a free-standing (101) film of 5 cation layers cut from monoclinic (P21/c) HfO2, bare
functional: r2SCAN+rVV10
remark: not checked against measurements
CN_eff (cation layer 1 from the higher-E_vac side): 4.8
CN_eff (cation layer 2 from the higher-E_vac side): 5.3
CN_eff (cation layer 3 from the higher-E_vac side): 6.6
CN_eff (cation layer 4 from the higher-E_vac side): 5.8
CN_eff (cation layer 5 from the higher-E_vac side): 4.8